Computed values

1. regular Si-Si bond with an added F atom near the SiO2/Si0.75Ge0.25(001) interface, Si0.75Ge0.25 strained to Si, at a depth of 1.5 Å in the Si0.75Ge0.25 from interface 1: HSE06 (remark: one site in one model; the passivant doesn't stay bonded at the defect; the defect moves or rebonds away from this site; its depth differs with its charge; not checked against measurements) energy of reaction for passivation, with the atomic chemical potential fixed by F2 molecules and EF at the centre of the Si0.75Ge0.25 band gap (negative if energy is released) -3.54 eV, defect passivation reaction energy from HF evolving 1/2 H2, exothermic negative, EF at midgap of Si0.75Ge0.25 -0.64 eV